The reaction O-SnMe(NMe2)2* + O3 → O-Sn(NMe2)2(OOOMe)* (oxidant's insertion; following O-H* + SnMe(NMe2)3 → O-SnMe(NMe2)2* + HNMe2; the grafted Sn is bonded to one O of the surface) on OH-terminated α-cristobalite SiO2(101), 4.9 single SiOH/nm² (1.63 nm² surface cell) was studied in transition-state theory on RPBE//r2SCAN+rVV10 (remark: not checked against measurements; a spin crossing wasn't calculated; a structure isn't fully relaxed; its electronic state is in doubt; one determinant describes ozone poorly; the surface has already gained unpaired spins), where its log10 of the rate constant of crossing the barrier in s⁻¹ (from the adsorbed state, 100 °C) equals -0.1, its log10 of the rate constant of crossing the barrier in s⁻¹ (from the adsorbed state, 200 °C) equals 2.6 and its log10 of the rate constant of crossing the barrier in s⁻¹ (from the adsorbed state, 300 °C) equals 4.4. CH4 on fluorinated anatase TiO2(001) (4.7 terminal F/nm²) (0.78 intact molecules per nm²) was studied in HSE06-D3//r2SCAN+rVV10 (remark: not checked against measurements; the real surface's reconstruction is left out), where its adsorption energy (negative if bound) equals -0.21 eV. The Ag_Si defect in Si (charge +1, spin 1, about Cs symmetry, nucleus: Si with 4 Si at 2.34 to 2.38 Å, 6.09 Å from the atom with the most spin) was studied in PBEsol on HSE06 geometries (remark: the ground state is unsure; the isotropic part lacks core polarization), where its isotropic ²⁹Si hyperfine coupling a equals -2.98 MHz and its axial ²⁹Si hyperfine coupling b (A∥ = a + 2b) equals -1.38 MHz. Within r2SCAN, gadolinium-doped tetragonal Hf0.5Zr0.5O2 (space group P42/nmc) with Gd on 12.5% of its cation sites and compensating vacancies on 3.12% of its O sites (εxx = εyy = +2% referred to the polar phase's (111) plane, this phase's own lowest-energy orientation, one SQS realization, Hf14Zr14Gd4O62) (remark: the same calculation in r2SCAN+rVV10 missed its lab check; the polar phase is strongly distorted; the tetragonal cell is distorted, and is tetragonal only on average) is found to have an energy relative to the polar Pca21 film of -18.3 meV per formula unit. Pt diffusing by the vacancy mechanism in ZrC (zirconium carbide) (space group Fm-3m, No. 225) (Zr-substitutional, in a pair with V_Zr, rich limits at Δμi = 0 or zero vacancy formation energy, whichever is reached first, without other compounds) was studied in r2SCAN (remark: this method missed its lab check; a lower path may be missing; diffusion in real samples may be far faster), where its activation energy of diffusion with equilibrium vacancies (Zr-rich) equals 10.41 eV and its activation energy of diffusion with equilibrium vacancies (C-rich) equals 9.27 eV. The (Cd_Ga + Cd_Ga) complex in GaN (gallium nitride) (μ_tot(q = +1) = 3 μB, μ_tot(q = 0) = 2 μB) was studied in DD-r2SCAN + one-dimensional multiphonon theory with HSE06 coupling (remark: the spin is unsure; from an extrapolated curve; such values missed their lab check badly, and real capture can be far faster), where its direct multiphonon capture cross-section at 300 K (hole capture at charge 0) equals 2.5e-14 cm². Within HSE06 on r2SCAN geometries, an O atom (bonded to 1 In, 1 Ga and 1 Zn; 4.00 Å from the defect) at an O vacancy with one H 2.6 Å away (charge -1; as H on metal; the missing O was bonded to 2 In and 2 Zn; the metals nearest to the vacant site are Zn at 1.6 Å, In at 1.9 Å, In at 2.1 Å, Zn at 2.5 Å and Zn at 3.5 Å) in amorphous In-Ga-Zn oxide (In:Ga:Zn = 2:1:1) (remark: such values missed their lab check; a learned potential made the glass; metals trap two of the electrons, and in HSE06 such forms are almost never as stable as charge +1) is found to have a quadrupole coupling C_Q of ¹⁷O of 4.47 MHz. Within HSE06 on r2SCAN geometries, a Ga atom (bonded to 4 O; 2.99 Å from the defect) at interstitial H (charge -1; as H on metal; nearest metals Ga at 1.6 Å, Ga at 1.8 Å, Ga at 2.8 Å, Ga at 2.9 Å and Ga at 3.0 Å) in amorphous Ga2O3 (remark: such values missed their lab check; a learned potential made the glass; usually not the lowest form at this charge) is found to have a quadrupole coupling C_Q of ⁷¹Ga of 22.4 MHz. Within HSE06 ΔSCF on r2SCAN geometries, an O atom (neighbours Ga at 1.87 Å (which has 4 O), Ga at 1.87 Å (4 O), Zn at 1.97 Å (4 O); 2.53 Å from the defect) at an O vacancy (charge 0; the missing O was bonded to 2 Ga and 1 Zn; nearest metals Ga at 1.4 Å, Ga at 1.6 Å, Zn at 2.3 Å, Ga at 2.8 Å and Ga at 3.2 Å) in gallium zinc oxide (amorphous, 5 Ga per 1 Zn) (remark: not checked against measurements; a learned potential made the glass) is found to have a core-level O 1s binding-energy shift (relative to its element's mean in the defect-free film) of 0.40 eV. Within optB88-vdW//rev-vdW-DF2, the reaction Ru(dmbd)(CO)3(g) + 2 CH3CH2OH(g) → Ru(s) + 2 CH3CHO(g) + 2 CH3CCH(g) + 3 HCHO(g) (dmbd: 2,3-dimethylbutadiene) (remark: this method missed its lab check, putting depositions too far uphill) is found to have an electronic reaction energy of 7.14 eV, a reaction free energy with each gas at 1 bar (200 °C) of 3.45 eV, a reaction free energy with each gas at 1 bar (300 °C) of 2.80 eV and a reaction free energy with each gas at 1 bar (400 °C) of 2.16 eV. Within HSE06, a Ga dangling bond with As, As, O back bonds plus an extra S, near the interface of Al2O3 and cation-terminated In0.5Ga0.5As(001) (d = 0.4 Å into In0.5Ga0.5As, measured from interface 1 (Al2O3 on the upper, cation-terminated (001) face of In0.5Ga0.5As)) (remark: one site in one model; a lower structure may be missing; the passivant also bonds to other atoms; this method missed its lab check) is found to have a transition level above valence band of In0.5Ga0.5As (+1/-1) of 0.37 eV. A Ga atom (bonded to 4 O; 3.32 Å from the defect) at interstitial H (charge +1; as a hydroxyl; nearest metals Ga at 2.4 Å, Ga at 2.5 Å, In at 2.5 Å, Ga at 2.7 Å and Ga at 3.3 Å) in indium gallium oxide (amorphous, 1 In per 5 Ga) was studied in r2SCAN (remark: such values missed their lab check; a learned potential made the glass; the sign means little, as η is near 1), where its quadrupole coupling C_Q of ⁷¹Ga equals 15.8 MHz and its field-gradient asymmetry η equals 0.98. a Ga vacancy with added H near the interface of amorphous SiO2 on β-Ga2O3(-201) (2.5 Å into the β-Ga2O3 from interface 1) was studied in HSE06 (remark: one site in one model; not checked against measurements), where its binding energy (positive if bound) relative to interstitial H 5.2 Å into the β-Ga2O3 (Fermi level at the CBM of β-Ga2O3) equals 1.95 eV. Within PBEsol + Landauer transport, Ag at the Σ3 (112)[1-10] symmetric tilt grain boundary (coherent twin) in bcc W (substituting for W, 2.71 solute atoms per nm²) (remark: the same calculation in r2SCAN missed its lab check on pure metals' clean boundaries; may not be converged) is found to have a specific resistance added to the clean boundary's of 0.265 fΩ m², a specific resistance of 1.23 fΩ m², a mean electron reflection probability of 53.1 % and a Landauer conductance per area of 0.4321 ×10¹⁵ S/m². An In atom (bonded to 6 O; 3.85 Å from the defect) at interstitial H (charge +1; as a hydroxyl; nearest metals Zn at 2.5 Å, In at 2.6 Å, In at 2.7 Å, Zn at 2.9 Å and In at 3.1 Å) in amorphous In-Ga-Zn-O (In:Ga:Zn = 2:1:2) was studied in HSE06 on r2SCAN geometries (remark: such values missed their lab check, which had only other elements; a learned potential made the glass), where its quadrupole coupling C_Q of ¹¹⁵In equals -208 MHz. Within PBEsol, C on O's site in monoclinic ZrO2 (space group P21/c) (threefold O site, charge -2) is found to have an on-site force constant of C (softest direction) of 5.1 eV/Å², an on-site force constant of C (intermediate direction) of 17.3 eV/Å² and an on-site force constant of C (stiffest direction) of 33.1 eV/Å².